Computed values

Formula; Space group; Case; Theory; E_vac − EF [eV]
CuCaAs(112̄0) surface; #187; 10.2 Å thick film; DFT-PBEsol; 3.8